Simulation summary

orthorhombic CsYbI₃ (#62)
functional: DFT (PBE)
mean atomic volume: 47.1 Å3/atom

KCuSe (P63/mmc)
functional: optB86b-vdW
magnetic moment per atom: 0.00 μB per atom